Simulation summary

[HSE12s] D88 Si3Zr5: density of states within about 0.4 eV of the Fermi level = 0.397 states/eV per atom
[r²SCAN] (11-20) As4B5Sb surface in R3m, 5.2 Å thick layer: work function = 5.44 eV
[PET-OMat-S (machine-learned potential)] Ru4FeIr4 in I4/mmm: shear modulus (Hill average) = 204.4 GPa, Young's modulus (Hill average) = 461.2 GPa, elastic constant C11 = 508.9 GPa, elastic constant C12 = 1.58 GPa, elastic constant C13 = 109.7 GPa, elastic constant C33 = 401.1 GPa
[PET-OMAD-S (machine-learned potential)] Ag2GeSTe2 in Cmc21: volume = 26.9 Å³/atom
[TM] TaMo2N3 in P-31m, neutral N vacancy, 36-atom cell (remark: doubtful: the average over energy may be far from the value at the Fermi level itself, and can even change the other way): density of states within about 0.4 eV of the Fermi level = 0.410 states/eV per atom
[PET-OMAD-S (machine-learned potential)] Ag3Cu7 in P4/mmm: volume = 12.9 Å³/atom
[HSE06+D3(BJ)] O7SeTe2 in Pmn21: calculated smallest direct gap = 4.692 eV, hole mass (harmonic mean over directions) = 1.562 m_e
[HSE06] Co3Si5Zr2 in C2/c, neutral Co on the Si site (site 2 of 3), 40-atom host supercell: density of states within about 0.4 eV of the Fermi level = 0.237 states/eV per atom, spin polarisation near the Fermi level = -4.04 %, net spin moment of the cell = 4.981 μB, largest spin moment on one atom = 1.907 μB